Calculated properties

| compound | case | theory | remark | result |
|---|---|---|---|---|
| otherwise H-terminated InN(0001) | reaction Ga(C2H5)3(g) + NH2* → NH(Ga(C2H5)2)* + C2H6(g) (exchange with a surface group; the two bonds swap partners) at a surface In atom, three out of four top-layer atoms carry H, as does an In next to the site, 1.30 nm² simulation cell | r2SCAN+rVV10 | the saddle covers only a later part of the step; the surface rearranged as it relaxed | Bader net atomic charge on the reacting N atom, transition state -1.36 e; Bader net atomic charge on the reacting H atom, transition state 0.34 e; Bader net atomic charge on the reacting Ga atom, transition state 1.37 e; Bader net atomic charge on the reacting C atom, transition state -0.38 e |
| reaction ZrCpCl* → Zr(Cp)* + Cl* on Si-terminated ZrSi2(021) (axes c < a < b) | - | harmonic transition-state theory on optB88-vdW//rev-vdW-DF2 | the same calculation in rev-vdW-DF2 missed its lab check on barriers | log10 kf(200 °C) in s⁻¹ 5.7; log10 kf(300 °C) in s⁻¹ 7.0; log10 kf(400 °C) in s⁻¹ 7.9; log10 of the reverse reaction rate per site in s⁻¹ at unit coverages and 300 °C 5.7 |
| FE BaTiO3 (tetragonal, P4mm, (001) orientation) between the O-terminated (110) faces of two IrO2 electrodes shorted together | 11 cation planes thick, ending in TiO2, rutile IrO2 strained to fit the film, abrupt single-domain model, polarity named as it started, planes counted from the interface that the polarization points away from | r2SCAN+rVV10 | not checked against measurements; the film didn't stay uniform, so its phase and any polarization are only the starting ones | out-of-plane polar displacement of cations relative to anions in cation layer 7 0.07 Å; out-of-plane polar displacement of cations relative to anions in cation layer 8 0.05 Å; out-of-plane polar displacement of cations relative to anions in cation layer 9 0.07 Å; out-of-plane polar displacement of cations relative to anions in cation layer 10 0.04 Å; out-of-plane polar displacement of cations relative to anions in cation layer 11 -0.01 Å |
| (0001)-oriented LaF3 surface | ligand transfer F* + AlCl(CH3)2 → Cl* + AlF(CH3)2, which hands Cl to a top La atom (originally bonded to 9 F; already with 1 Cl in place of as many F), surface unit cell of 1.33 nm² | RPBE//r2SCAN+rVV10 | not checked against measurements | ΔE_min of the bound states found relative to the separated reactants -0.86 eV |
| amorphous SiO2 with 4.1 OH per nm² | band of the umbrella of CH3 bonded to Si (2 modes per cell) at the reacting site after the step O-H* + SiMe3(OEt) → O-SiMe2(OEt)* + CH4, 1.5 nm² cell | rev-vdW-DF2 | not checked against measurements; one small patch, and a learned potential made the glass; the product may have lower forms | absolute IR intensity A per cell (E-field perpendicular to the surface) 21 km/mol |
| Si dangling bond (backed by two O and one Si) with Sb in place of the Si near the interface of SiO2 on Si(001) (model 2) | z = 0.9 Å into amorphous SiO2, with z = 0 at interface 1 | HISS | one site in one model; the defect moves or rebonds away from this site; not checked against measurements | passivation reaction energy (negative if exothermic) exchanging atoms with rhombohedral Sb and Si (Fermi level at mid-gap of Si) 2.41 eV |
| aqueous conversion of [Zn(H2PO4)3(H2O)3]⁻ (octahedral, singlet, ligand bound by 2 phosphoryl O and 1 phosphoryl OH, protonated at coordinated phosphoryl O and phosphoryl O ×5) to [Zn(H2PO4)3(H2O)]⁻ (tetrahedral, singlet, ligand bound by 3 phosphoryl O, protonated at phosphoryl O ×6) | balanced by liquid water; ligand, in any protonation state: phosphate | ωB97M-V/SMD//B3LYP-D4 with no outer waters | not checked against measurements | ΔG° at 25 °C -11.0 kJ mol⁻¹ |
| substitutional Ge on the Al sublattice at the (211) twin boundary in θ-CuAl2 | Al substitutional site, 0.7 Å off the boundary plane, 1 solute/0.74 nm² | DFT (r2SCAN) | not checked against measurements | E_seg relative to a substitutional site in bulk CuAl2 (negative if bound) -0.02 eV |